Calculated properties

## BaPbO2 (Pma2, #28)
PBEsol results
volume: 19.5 Å³/atom

## LaBiAl2O6 (P4/nbm)
revTPSS results
remark: doubtful: it includes the strain energy of another functional's geometry
energy relative to the I-42m order: 3.826 meV/atom